Crystal & Symmetry & Case & Theory & Remark & Surface energy [J/m2] \\
\hline
GdNi$_2$Sn & Pmma & (001) face & r2SCAN meta-GGA & - & 0.59 \\
KGdS$_2$ & R$\bar{3}$m & (10$\bar{1}$4) face & r2SCAN meta-GGA & - & 0.44 \\
MgZr$_3$Ni$_8$ & R3m & (01$\bar{1}$5) face, ISPIN = 1 & r2SCAN meta-GGA & - & 2.18 \\
Co$_4$AlSi$_3$ & R3 & (21$\bar{3}$1) face & r2SCAN meta-GGA & - & 2.27 \\
NaSrYWO$_6$ & P2$_1$ & (100) face & r2SCAN meta-GGA & - & 1.14 \\
Pd5Ge2 & C2/c & (310) surface & RPBE & - & 0.92 \\
Cd$_{11}$In(CN$_2$)$_{12}$ & C2/m & (101) face & r2SCAN meta-GGA & - & 0.27 \\
KAg2Te2 & P21/m & (11-1) surface & r²SCAN+rVV10 & - & 0.42 \\
Fe3NiSi & P213 & (110) surface & r2SCAN meta-GGA & - & 2.25 \\
Pt$_5$SnP & P4/mmm & (112) face & r2SCAN meta-GGA & - & 1.15 \\
In5As3S3 & Pmm2 & (121) surface & r²SCAN+rVV10 & - & 0.64 \\
NdMg$_2$Ga$_4$ & Immm & (001) face & r2SCAN meta-GGA & - & 0.81 \\
Ca$_7$CdZn$_8$O$_{16}$ & Cm & (010) face & r2SCAN meta-GGA & - & 1.50 \\
HgAl2Se4 & Fd-3m & (210) surface & r2SCAN meta-GGA & - & 0.41 \\
Ta$_2$Be$_3$ & Cmcm & (021) face & r2SCAN meta-GGA & - & 3.00 \\
bismuth tungsten oxide & Aea2 & (131) face & r2SCAN meta-GGA & may be polar & 1.08 \\